Relaxed structures from a DFT study of an O vacancy near the interface of amorphous Al2O3 on monolayer WSe2

They can include metastable forms and reference structures, such as a clean host or a free molecule. Learned potentials proposed many of the starting structures, and made any amorphous part.

A periodic cell (Al64H8O99Se32W16, charge +1, net moment 1 μB), relaxed in r2SCAN+rVV10:
219
Lattice="13.1978 0 0 0 11.4296 0 0 0 19.3007" pbc="T T T"
Se 4.16 0.964 1.518
Se 7.473 0.97 1.52
Se 2.509 3.81 1.534
Se 5.818 3.807 1.531
Se 4.168 6.649 1.501
Se 0.859 6.673 1.546
Se 7.478 6.654 1.511
Se 2.506 9.534 1.505
Se 5.813 9.533 1.485
Se 9.123 9.535 1.511
Se 12.412 9.546 1.534
Se 0.877 0.956 1.562
Se 10.766 0.965 1.567
Se 9.112 3.823 1.567
Se 12.405 3.851 1.609
Se 10.77 6.687 1.561
W 4.167 8.564 3.149
W 2.529 0.001 3.194
W 5.815 0.007 3.171
W 9.102 0.001 3.196
W 12.421 0.007 3.22
W 0.88 2.867 3.229
W 4.163 2.864 3.199
W 7.463 2.861 3.211
W 10.752 2.868 3.239
W 2.53 5.715 3.193
W 5.819 5.719 3.185
W 9.114 5.728 3.216
W 12.411 5.746 3.24
W 0.869 8.588 3.191
W 7.458 8.572 3.156
W 10.764 8.591 3.204
Se 4.177 6.677 4.844
Se 2.545 9.512 4.836
Se 5.8 9.521 4.811
Se 9.081 9.515 4.836
Se 7.449 0.946 4.863
Se 10.745 0.943 4.881
Se 0.886 0.953 4.873
Se 4.179 0.952 4.86
Se 2.53 3.821 4.885
Se 5.809 3.822 4.867
Se 9.096 3.821 4.895
Se 12.418 3.823 4.902
Se 0.891 6.685 4.86
Se 7.452 6.69 4.855
Se 10.754 6.699 4.891
Se 12.42 9.533 4.874
H 1.472 7.493 7.047
H 1.848 11.062 7.102
H 9.576 6.263 7.397
O 12.407 0.547 7.662
H 7.468 8.581 7.688
O 6.968 9.409 7.798
O 9.72 10.253 7.77
O 1.582 10.504 7.842
O 1.456 2.211 7.935
O 9.474 5.449 7.896
Al 10.674 0.379 8.008
O 1.368 7.575 8.01
O 6.882 6.161 8.143
O 9.155 1.135 8.163
O 4.261 7.53 8.195
O 11.673 3.189 8.322
O 7.063 3.425 8.28
O 12.166 8.923 8.326
O 6.683 0.575 8.373
Al 13.012 2.148 8.422
O 12.055 5.957 8.375
Al 8.051 10.912 8.368
O 4.316 1.929 8.475
Al 13.069 10.504 8.537
O 4.403 4.743 8.577
Al 5.375 8.942 8.573
Al 5.387 3.307 8.725
Al 12.9 7.346 8.725
O 4.308 10.327 8.711
Al 10.91 4.695 8.792
Al 7.957 4.976 8.779
Al 5.388 6.3 8.921
Al 8.233 2.308 9.009
Al 10.592 9.4 9.029
Al 5.129 0.442 9.093
Al 2.64 1.999 9.126
Al 2.753 7.328 9.096
Al 2.507 10.291 9.42
O 9.308 3.7 9.463
O 11.386 10.981 9.609
O 2.336 5.845 9.927
O 6.026 8.045 9.907
O 9.741 8.228 9.921
O 0.748 10.078 10.024
O 2.769 0.478 10.098
O 8.268 10.514 10.11
O 13.183 1.717 10.213
Al 3.623 4.609 10.249
O 2.909 8.674 10.267
O 2.47 3.192 10.46
O 0.157 7.412 10.469
O 7.829 1.802 10.621
O 5.32 3.389 10.564
O 7.594 5.015 10.659
O 10.581 5.48 10.67
O 4.938 5.939 10.683
O 5.199 0.644 10.853
Al 12.005 0.615 11.029
Al 0.993 5.953 11.138
Al 9.182 4.353 11.188
Al 8.457 9.019 11.165
O 0.004 4.447 11.255
Al 10.6 7.247 11.301
Al 0.002 9.154 11.364
Al 8.64 0.297 11.45
Al 0.882 2.815 11.477
O 10.331 0.969 11.57
Al 6.296 1.869 11.574
Al 6.042 4.753 11.617
Al 5.718 7.641 11.56
Al 3.576 0.592 11.749
O 11.497 8.783 11.74
O 8.993 7.493 12.022
Al 11.645 4.731 12.14
Al 2.983 8.651 12.057
O 10.359 3.432 12.166
O 6.815 8.973 12.157
O 12.643 10.808 12.21
O 9.197 10.155 12.345
O 1.93 6.179 12.55
O 3.629 10.319 12.485
O 1.886 0.902 12.621
O 12.625 1.843 12.649
O 1.295 8.845 12.583
O 7.301 0.717 12.663
O 6.607 3.329 12.716
O 6.401 6.328 12.703
O 11.561 6.447 12.68
O 4.345 7.745 12.706
O 4.234 1.885 12.887
O 4.431 4.736 13.033
Al 10.827 9.956 13.032
Al 10.837 1.891 13.068
O 1.727 3.417 13.064
O 8.709 5.096 13.206
Al 8.068 6.717 13.208
Al 0.333 0.432 13.468
Al 2.548 5.056 13.745
O 12.122 4.232 13.79
Al 6.99 9.462 13.844
Al 2.677 1.923 13.943
Al 5.12 3.186 13.938
Al 4.93 6.378 13.862
O 10.823 0.069 13.979
Al 7.891 3.85 14.105
Al 3.803 10.335 14.236
Al 0.392 3.495 14.33
Al 11.665 7.056 14.303
Al 1.075 8.904 14.317
Al 7.536 1.039 14.363
O 10.829 8.674 14.396
O 7.746 7.93 14.46
O 0.399 10.495 14.72
O 10.683 2.325 14.812
O 5.398 9.83 14.789
O 7.753 10.743 14.755
O 0.886 1.839 14.881
O 6.366 4.351 14.924
O 3.467 6.145 14.865
O 2.747 9.057 14.937
O 3.25 0.421 14.967
O 6.018 1.775 14.975
O 3.561 3.197 14.99
O 0.065 7.613 14.979
O 1.285 4.853 15.054
Al 11.051 4.041 15.232
O 10.913 5.895 15.443
Al 10.541 0.646 15.628
O 5.714 6.906 15.593
O 9.144 4.133 15.773
O 8.645 1.207 16.012
Al 10.409 8.959 16.134
O 12.581 3.557 16.2
Al 7.423 7.562 16.204
Al 4.219 6.4 16.408
O 12.128 0.566 16.462
O 9.782 10.54 16.518
Al 0.051 10.573 16.541
Al 8.056 10.815 16.504
Al 6.414 4.698 16.642
O 9.294 7.684 16.6
Al 5.587 10.073 16.579
Al 3.064 0.474 16.729
Al 5.887 1.724 16.736
Al 0.239 1.879 16.684
Al 3.421 3.435 16.743
Al 0.666 4.755 16.69
Al 9.514 5.895 16.679
Al 0.014 7.788 16.809
Al 2.852 8.927 16.759
Al 8.714 2.763 16.862
O 11.99 9.08 16.896
O 7.061 9.176 16.895
O 7.65 5.913 16.97
O 6.462 0.113 17.116
O 1.359 0.442 17.118
O 4.632 4.758 17.081
O 1.168 9.141 17.068
O 3.903 10.342 17.103
O 4.157 1.842 17.226
O 6.966 3.067 17.271
O 1.751 3.443 17.282
O 3.566 7.562 17.438
O 0.179 6.214 17.459
O 10.011 2.611 17.997
O 10.347 5.242 18.076
H 10.24 3.543 18.25
H 11.243 5.578 18.203
H 11.647 2.141 18.282
O 12.64 2.086 18.39
H 12.894 2.824 18.971

A periodic cell (Al64H8O99Se32W16, charge +2), relaxed in r2SCAN+rVV10:
219
Lattice="13.1978 0 0 0 11.4296 0 0 0 19.3007" pbc="T T T"
Se 4.019 0.933 1.533
Se 7.335 0.941 1.548
Se 4.022 6.613 1.518
Se 7.335 6.618 1.531
Se 2.362 9.498 1.518
Se 5.669 9.503 1.499
Se 8.98 9.508 1.532
Se 12.27 9.512 1.546
Se 0.733 0.924 1.574
Se 10.625 0.941 1.613
Se 2.364 3.778 1.552
Se 5.679 3.773 1.556
Se 8.972 3.794 1.604
Se 12.251 3.82 1.631
Se 0.713 6.636 1.56
Se 10.625 6.655 1.586
W 0.733 2.836 3.246
W 4.018 2.83 3.217
W 7.321 2.83 3.243
W 2.38 5.683 3.211
W 5.673 5.687 3.205
W 8.97 5.701 3.246
W 0.725 8.55 3.205
W 4.023 8.531 3.163
W 7.31 8.538 3.169
W 10.625 8.561 3.222
W 2.388 11.397 3.206
W 5.671 11.403 3.19
W 8.95 11.392 3.229
W 12.297 11.393 3.24
W 10.612 2.853 3.281
W 12.272 5.716 3.263
Se 2.4 9.476 4.847
Se 5.651 9.485 4.827
Se 8.934 9.468 4.849
Se 0.757 0.921 4.887
Se 4.032 0.918 4.875
Se 7.296 0.912 4.891
Se 10.619 0.896 4.899
Se 2.385 3.789 4.901
Se 5.658 3.79 4.889
Se 8.948 3.8 4.931
Se 12.287 3.803 4.93
Se 4.027 6.647 4.862
Se 0.747 6.655 4.888
Se 7.303 6.663 4.874
Se 10.616 6.673 4.912
Se 12.286 9.491 4.892
H 1.734 7.633 7.111
H 1.881 11.169 7.165
H 7.586 8.762 7.338
Al 10.679 0.387 7.462
H 9.631 6.374 7.501
O 12.425 0.521 7.648
O 7.08 9.501 7.711
O 9.84 10.222 7.686
O 1.502 2.167 7.934
O 9.556 5.491 7.871
O 1.648 10.539 7.858
O 9.207 1.083 8.015
O 6.952 6.093 8.112
O 1.577 7.556 8.064
O 11.788 3.232 8.228
O 7.049 3.379 8.228
O 12.18 5.992 8.283
O 12.296 8.903 8.268
Al 8.189 10.921 8.32
Al 13.046 2.116 8.409
O 4.471 7.521 8.355
O 6.828 0.652 8.497
O 4.364 1.868 8.466
O 4.389 4.649 8.62
Al 5.613 8.91 8.643
Al 13.119 10.51 8.595
Al 5.406 3.241 8.729
Al 11.04 4.734 8.673
Al 8.046 4.886 8.688
Al 13.05 7.352 8.68
Al 5.426 6.096 8.795
O 4.487 10.272 8.754
Al 8.169 2.158 8.895
Al 10.723 9.415 8.989
Al 5.21 0.421 9.118
Al 2.683 1.975 9.126
O 9.336 3.564 9.221
Al 2.913 7.306 9.216
Al 2.594 10.259 9.413
O 11.575 10.839 9.678
O 9.79 8.195 9.768
O 6.542 8.241 9.991
O 0.872 10.01 10.033
O 2.833 0.447 10.08
O 2.495 5.827 10.055
O 8.373 10.498 10.068
O 0.023 1.669 10.187
O 3.061 8.693 10.307
Al 3.736 4.554 10.402
O 0.264 7.364 10.442
O 2.561 3.128 10.513
O 10.64 5.37 10.537
O 7.955 1.833 10.64
O 5.42 3.395 10.594
O 7.742 4.895 10.629
O 5.175 6.008 10.599
Al 8.268 8.82 10.801
O 5.223 0.72 10.856
Al 9.297 4.084 10.915
Al 12.043 0.547 10.992
O 0.052 4.398 11.24
Al 1.05 5.905 11.159
Al 10.596 7.204 11.182
Al 0.066 9.091 11.331
Al 8.651 0.233 11.442
Al 6.387 1.909 11.543
Al 0.91 2.733 11.502
O 10.346 0.841 11.559
Al 6.206 4.772 11.605
Al 5.867 7.67 11.557
Al 3.582 0.647 11.73
O 11.538 8.72 11.664
O 8.947 7.417 11.83
O 10.382 3.343 12.067
Al 11.649 4.679 12.062
Al 3.061 8.713 12.086
O 6.923 8.988 12.219
O 12.677 10.742 12.222
O 9.226 10.049 12.399
O 3.61 10.399 12.516
O 7.202 0.626 12.597
O 1.86 0.989 12.572
O 12.617 1.798 12.588
O 1.901 6.162 12.614
O 11.496 6.394 12.606
O 4.423 7.744 12.623
O 1.354 8.822 12.583
O 6.511 6.311 12.692
O 6.749 3.308 12.791
O 4.254 1.863 12.948
O 4.526 4.732 12.884
Al 10.852 1.811 13.016
Al 10.977 9.943 12.962
O 1.706 3.442 13.1
Al 8.203 6.636 13.153
O 8.831 5.075 13.401
Al 0.31 0.433 13.481
Al 8.002 9.413 13.523
O 12.074 4.213 13.742
Al 2.506 5.058 13.806
Al 4.978 6.404 13.777
Al 2.627 1.997 13.944
Al 5.128 3.229 13.92
O 10.911 0.04 13.952
Al 6.481 0.303 14.146
Al 7.862 3.952 14.232
Al 11.66 6.992 14.24
O 10.866 8.636 14.329
Al 1.092 8.877 14.313
Al 3.652 10.504 14.269
Al 0.34 3.533 14.355
O 8.062 7.87 14.402
O 10.544 2.313 14.699
O 0.426 10.481 14.716
O 7.787 10.698 14.702
O 3.538 6.124 14.809
O 5.301 10.506 14.819
O 0.786 1.855 14.859
O 3.542 3.316 14.947
O 0.058 7.583 14.949
O 2.785 9.092 14.931
O 3.056 0.549 15.005
O 6.027 1.808 14.962
O 6.305 4.358 14.97
O 1.228 4.896 15.078
Al 10.957 4.015 15.152
O 10.843 5.861 15.4
O 5.754 7.046 15.422
Al 10.463 0.615 15.592
O 9.031 4.011 15.777
Al 7.438 7.634 16.098
Al 10.444 8.915 16.081
O 12.521 3.555 16.155
O 8.801 1.163 16.314
Al 4.313 6.485 16.325
O 12.06 0.548 16.43
O 9.779 10.456 16.376
Al 0.018 10.568 16.528
Al 8.089 10.895 16.462
O 9.301 7.72 16.633
Al 5.557 10.185 16.592
Al 5.9 1.768 16.74
Al 0.114 1.851 16.654
Al 3.428 3.534 16.726
Al 6.434 4.691 16.7
Al 0.614 4.755 16.713
Al 9.492 5.957 16.673
Al 2.993 0.567 16.777
Al 0.014 7.781 16.784
Al 2.866 8.985 16.77
O 7 9.22 16.794
O 7.631 5.962 16.888
O 12.005 9.079 16.865
Al 8.742 2.727 17.025
O 1.173 9.128 17.039
O 6.483 0.172 17.118
O 1.28 0.471 17.141
O 4.664 4.851 17.068
O 3.857 10.435 17.124
O 4.152 1.922 17.189
O 6.963 3.081 17.333
O 1.774 3.53 17.291
O 3.678 7.642 17.371
O 0.102 6.216 17.463
O 10.061 2.807 18.142
O 10.326 5.355 18.08
H 11.241 5.666 18.15
H 11.576 2.313 18.305
H 10.246 3.77 18.32
O 12.578 2.133 18.364
H 12.949 2.794 18.966

A periodic cell (Al64H8O99Se32W16, charge +2), relaxed in r2SCAN+rVV10:
219
Lattice="13.1978 0 0 0 11.4296 0 0 0 19.3007" pbc="T T T"
Se 0.902 0.962 1.534
Se 4.189 0.968 1.497
Se 7.502 0.973 1.51
Se 2.537 3.812 1.515
Se 5.85 3.807 1.518
Se 4.194 6.646 1.483
Se 7.508 6.649 1.492
Se 0.886 6.669 1.52
Se 10.797 6.68 1.536
Se 2.529 9.533 1.48
Se 5.836 9.536 1.46
Se 9.149 9.539 1.49
Se 12.438 9.546 1.506
Se 10.785 0.966 1.563
Se 9.142 3.817 1.566
Se 12.429 3.846 1.595
W 4.191 8.566 3.124
W 7.481 8.569 3.128
W 2.554 0.003 3.167
W 5.84 0.007 3.151
W 12.452 0.008 3.195
W 0.908 2.867 3.208
W 4.189 2.865 3.18
W 7.489 2.862 3.205
W 10.781 2.867 3.238
W 2.551 5.717 3.175
W 5.846 5.72 3.168
W 9.146 5.73 3.203
W 12.441 5.749 3.22
W 0.894 8.584 3.164
W 10.792 8.584 3.176
W 9.128 11.428 3.186
Se 4.201 0.952 4.837
Se 0.915 6.69 4.848
Se 4.201 6.682 4.824
Se 7.481 6.693 4.834
Se 2.566 9.512 4.805
Se 5.823 9.518 4.785
Se 9.107 9.503 4.807
Se 12.448 9.531 4.84
Se 7.472 0.941 4.85
Se 10.782 0.931 4.874
Se 0.917 0.952 4.851
Se 2.555 3.823 4.865
Se 5.83 3.825 4.852
Se 9.125 3.828 4.891
Se 12.452 3.829 4.887
Se 10.786 6.7 4.876
H 2.213 10.989 7.085
H 1.734 7.351 7.176
H 7.563 8.733 7.369
O 12.564 0.539 7.648
O 7.074 9.486 7.736
O 9.835 10.17 7.691
O 1.86 10.513 7.845
Al 10.805 0.311 7.889
O 9.608 5.65 7.949
O 1.585 2.196 8.042
O 9.26 1.042 8.057
O 6.934 6.161 8.145
H 9.753 6.602 8.065
O 1.583 7.472 8.127
O 12.436 8.93 8.097
O 7.018 3.445 8.195
O 11.79 3.179 8.272
O 12.315 5.883 8.283
Al 8.203 10.904 8.302
Al 13.122 2.153 8.438
O 4.459 7.56 8.425
Al 0.109 10.474 8.394
O 6.863 0.694 8.467
O 4.416 1.883 8.59
O 4.342 4.675 8.732
Al 11.066 4.727 8.68
Al 8.077 4.954 8.656
Al 13.016 7.335 8.698
Al 5.623 8.938 8.706
Al 8.145 2.174 8.768
Al 5.401 3.3 8.786
Al 5.388 6.1 8.782
Al 10.827 9.28 8.82
O 4.539 10.323 8.85
O 9.335 3.564 9.061
Al 5.296 0.455 9.225
Al 2.748 2.006 9.247
Al 2.903 7.31 9.296
O 10.338 7.846 9.53
Al 2.666 10.297 9.479
O 11.471 10.88 9.497
O 0.855 10.069 9.957
O 6.486 8.404 10.136
O 8.31 10.565 10.066
O 2.922 0.465 10.204
O 0.012 1.753 10.271
O 2.526 5.895 10.266
O 3.045 8.722 10.368
O 10.637 5.247 10.534
O 0.187 7.452 10.471
O 8.044 1.966 10.564
O 2.569 3.178 10.598
O 5.509 3.428 10.632
O 7.829 4.913 10.592
O 5.236 6.066 10.602
Al 3.772 4.597 10.664
Al 9.302 3.919 10.798
Al 12.075 0.49 10.851
O 5.4 0.72 10.989
Al 0.967 5.999 11.219
Al 10.56 7.27 11.166
Al 7.968 9.181 11.194
O 0.009 4.467 11.3
Al 0.01 9.219 11.342
Al 8.775 0.346 11.4
O 10.476 0.927 11.482
Al 0.915 2.861 11.509
Al 6.324 4.848 11.548
Al 6.524 2.023 11.568
Al 5.711 7.642 11.558
O 8.852 7.655 11.726
O 11.467 8.864 11.777
Al 3.68 0.618 11.854
Al 11.548 4.716 12.08
Al 3 8.702 12.148
O 12.822 10.914 12.085
O 10.264 3.358 12.168
O 9.019 10.191 12.316
O 6.574 9.052 12.394
O 11.375 6.451 12.586
O 1.294 8.905 12.579
O 3.689 10.337 12.606
O 1.947 0.918 12.694
O 7.617 1.021 12.699
O 4.428 4.728 12.732
O 1.687 6.285 12.741
O 6.473 6.36 12.71
O 4.3 7.645 12.684
O 6.8 3.474 12.792
O 12.699 1.979 12.877
Al 10.88 1.824 13.016
O 4.231 1.936 12.953
Al 10.582 9.839 13.041
O 1.698 3.458 13.111
Al 8.132 6.966 13.157
Al 0.374 0.418 13.441
O 8.81 5.461 13.534
O 11.993 4.317 13.784
Al 2.28 5.107 13.843
Al 4.916 6.27 13.799
Al 5.061 3.254 13.892
O 10.771 11.413 13.905
Al 2.645 1.968 14.019
Al 6.671 9.359 14.078
Al 7.791 4.272 14.17
Al 0.221 3.388 14.257
Al 11.501 6.954 14.262
Al 0.946 8.862 14.293
Al 7.393 0.941 14.388
O 10.585 8.555 14.373
Al 3.653 10.347 14.362
O 7.684 7.982 14.536
O 10.557 2.273 14.721
O 0.318 10.481 14.699
O 3.465 6.019 14.811
O 7.515 10.694 14.757
O 6.003 1.873 14.938
O 6.15 4.504 14.891
O 13.081 7.595 14.937
O 0.92 1.856 14.965
O 3.539 3.264 15.003
O 2.602 9.035 14.978
O 5.179 9.768 15.008
O 3.212 0.454 15.07
O 1.083 4.801 15.091
Al 10.905 4 15.181
Al 10.452 0.61 15.544
O 10.776 5.843 15.495
O 8.91 3.989 15.633
O 5.628 6.954 15.63
O 8.487 1.205 15.864
Al 10.257 8.941 16.114
O 12.4 3.48 16.183
Al 7.322 7.548 16.258
O 12.015 0.55 16.405
Al 4.119 6.416 16.38
O 9.627 10.544 16.432
Al 13.122 10.549 16.518
Al 7.896 10.785 16.498
Al 5.722 1.736 16.699
Al 0.136 1.854 16.685
Al 0.459 4.699 16.707
Al 6.258 4.714 16.665
Al 9.42 5.926 16.719
O 9.174 7.692 16.694
Al 2.922 0.484 16.823
Al 8.528 2.708 16.81
Al 3.283 3.471 16.76
Al 13.035 7.755 16.78
Al 2.686 8.925 16.811
O 11.839 9.081 16.84
Al 5.418 10.045 16.777
O 7.568 5.864 16.943
O 6.945 9.178 16.963
O 6.319 0.133 17.111
O 4.503 4.791 17.115
O 0.996 9.096 17.074
O 1.215 0.395 17.155
O 4.021 1.872 17.246
O 6.803 3.07 17.231
O 3.723 10.339 17.238
O 1.607 3.434 17.3
O 13.173 6.182 17.44
O 3.425 7.543 17.416
O 9.824 2.5 17.921
O 10.175 5.128 18.069
H 10.053 3.412 18.23
H 11.086 5.422 18.216
H 11.525 2.043 18.264
O 12.51 2.027 18.383
H 12.732 2.75 18.998

A periodic cell (Al64H8O99Se32W16), relaxed in r2SCAN+rVV10:
219
Lattice="13.1978 0 0 0 11.4296 0 0 0 19.3007" pbc="T T T"
Se 3.991 6.666 1.532
Se 2.332 9.549 1.54
Se 5.641 9.553 1.524
Se 0.703 0.965 1.603
Se 3.987 0.98 1.554
Se 7.3 0.99 1.559
Se 10.595 0.988 1.599
Se 2.331 3.826 1.567
Se 5.643 3.824 1.567
Se 8.936 3.849 1.608
Se 12.222 3.867 1.637
Se 0.674 6.689 1.581
Se 7.303 6.675 1.551
Se 10.588 6.713 1.612
Se 8.95 9.555 1.556
Se 12.231 9.562 1.573
W 2.358 0.015 3.231
W 5.641 0.025 3.21
W 8.931 0.024 3.236
W 3.986 2.88 3.234
W 7.287 2.882 3.25
W 2.35 5.731 3.223
W 5.641 5.737 3.221
W 0.692 8.605 3.226
W 3.994 8.58 3.183
W 7.282 8.592 3.198
W 12.246 0.023 3.257
W 0.699 2.885 3.262
W 10.578 2.888 3.275
W 8.935 5.75 3.262
W 12.23 5.759 3.279
W 10.589 8.613 3.253
Se 0.714 0.97 4.904
Se 4.003 0.971 4.896
Se 7.276 0.968 4.902
Se 10.577 0.965 4.92
Se 2.351 3.84 4.917
Se 5.631 3.839 4.904
Se 8.92 3.838 4.935
Se 12.242 3.839 4.941
Se 0.712 6.7 4.893
Se 3.996 6.692 4.875
Se 7.27 6.71 4.896
Se 10.578 6.718 4.936
Se 2.371 9.523 4.867
Se 5.623 9.54 4.854
Se 8.903 9.539 4.878
Se 12.25 9.553 4.915
H 1.428 7.529 7.042
H 1.754 11.116 7.114
H 9.566 6.219 7.441
O 12.366 0.542 7.667
H 7.461 8.476 7.749
O 6.981 9.322 7.802
O 9.718 10.239 7.77
O 1.512 10.5 7.816
O 1.418 2.198 7.902
O 9.465 5.407 7.943
Al 10.644 0.373 8.037
O 1.341 7.579 8.008
O 6.875 6.109 8.142
O 4.237 7.481 8.137
O 9.117 1.108 8.216
O 6.636 0.435 8.324
O 11.648 3.174 8.341
O 7.074 3.369 8.31
O 12.14 8.916 8.341
O 4.296 1.901 8.403
Al 12.984 2.132 8.435
O 12.043 5.944 8.377
Al 8.044 10.854 8.378
O 4.394 4.709 8.527
Al 5.339 8.904 8.516
O 4.247 10.275 8.625
Al 13.025 10.505 8.562
Al 5.378 3.272 8.697
Al 12.878 7.339 8.735
Al 10.909 4.683 8.843
Al 7.945 4.94 8.818
Al 5.373 6.274 8.906
Al 5.073 0.388 9.004
Al 2.621 1.978 9.073
Al 8.26 2.305 9.091
Al 2.744 7.29 9.063
Al 10.573 9.398 9.054
Al 2.467 10.248 9.374
O 9.313 3.675 9.54
O 11.37 10.982 9.631
O 2.312 5.807 9.88
O 5.96 7.992 9.855
O 9.749 8.171 9.901
O 2.719 0.448 10.023
O 0.731 10.041 10.018
O 8.363 10.455 10.12
O 13.168 1.685 10.209
Al 3.613 4.572 10.202
O 2.894 8.64 10.225
O 2.468 3.15 10.424
O 5.273 3.355 10.522
O 0.126 7.384 10.481
O 7.755 1.72 10.642
O 7.582 4.987 10.664
O 10.614 5.452 10.686
O 4.911 5.889 10.655
O 5.121 0.592 10.751
Al 11.981 0.627 11.087
Al 1 5.925 11.13
Al 8.502 8.932 11.147
O 0.036 4.405 11.25
Al 9.188 4.378 11.266
Al 10.66 7.211 11.301
Al 13.188 9.147 11.375
Al 8.568 0.256 11.462
Al 0.909 2.755 11.485
Al 5.752 7.647 11.535
O 10.272 0.877 11.638
Al 6.169 1.785 11.557
Al 6.009 4.718 11.601
Al 3.528 0.573 11.673
O 11.455 8.808 11.709
O 9.049 7.414 12.006
Al 2.994 8.637 12.015
O 6.876 8.938 12.058
O 10.403 3.398 12.172
Al 11.694 4.683 12.157
O 12.652 10.782 12.224
O 3.609 10.322 12.415
O 1.863 0.954 12.542
O 1.985 6.164 12.509
O 9.078 10.062 12.5
O 7.115 0.478 12.599
O 12.578 1.795 12.626
O 6.574 3.254 12.641
O 1.311 8.825 12.559
O 6.431 6.328 12.659
O 11.658 6.432 12.662
O 4.369 7.751 12.654
O 4.273 1.855 12.806
O 4.486 4.733 13.02
Al 10.774 1.856 13.148
O 1.769 3.417 13.053
Al 10.831 9.951 13.069
O 8.711 5.026 13.159
Al 8.092 6.684 13.207
Al 0.333 0.44 13.468
Al 7.352 9.669 13.645
Al 2.622 5.062 13.722
O 12.187 4.222 13.805
Al 4.989 6.418 13.824
Al 2.719 1.923 13.893
Al 5.174 3.175 13.927
O 10.86 0.049 14.027
Al 7.949 3.641 13.963
Al 3.947 10.354 14.148
Al 7.566 1.131 14.193
Al 11.805 7.035 14.291
Al 1.185 8.927 14.3
Al 0.463 3.516 14.357
O 7.878 8.013 14.372
O 10.969 8.652 14.377
O 5.579 9.939 14.64
O 0.49 10.505 14.709
O 3.545 6.156 14.843
O 7.918 10.923 14.799
O 3.301 0.424 14.878
O 0.925 1.832 14.851
O 6.031 1.756 14.948
O 10.847 2.303 14.896
O 3.614 3.19 14.948
O 6.493 4.303 14.854
O 2.881 9.07 14.859
O 1.372 4.876 15.036
O 0.207 7.609 14.957
Al 11.16 4.034 15.293
O 11.082 5.916 15.466
O 5.819 6.934 15.485
Al 10.622 0.628 15.713
O 9.41 4.163 15.97
Al 7.548 7.62 16.11
Al 10.554 8.915 16.119
O 12.734 3.57 16.215
O 8.973 1.187 16.449
Al 4.363 6.408 16.361
Al 5.763 10.148 16.417
O 12.236 0.531 16.511
O 9.403 7.681 16.547
O 9.922 10.456 16.502
Al 0.178 10.562 16.534
Al 8.23 10.909 16.549
Al 6.58 4.687 16.557
Al 3.193 0.493 16.65
Al 6.035 1.75 16.713
Al 0.299 1.854 16.673
Al 3.565 3.453 16.709
Al 0.821 4.777 16.696
Al 9.646 5.91 16.692
Al 3.02 8.942 16.678
Al 0.177 7.785 16.781
O 7.183 9.215 16.829
O 7.749 5.954 16.89
O 12.141 9.053 16.889
Al 8.933 2.811 17.045
O 4.793 4.766 17.008
O 1.331 9.151 17.011
O 4.061 10.366 16.98
O 6.587 0.149 17.112
O 1.489 0.469 17.089
O 4.284 1.856 17.18
O 7.119 3.091 17.261
O 1.934 3.529 17.307
O 3.703 7.572 17.386
O 0.344 6.234 17.472
O 10.207 2.855 18.249
O 10.493 5.472 18.174
H 11.403 5.792 18.226
H 11.751 2.352 18.338
O 12.754 2.161 18.394
H 10.406 3.816 18.407
H 13.136 2.868 18.933
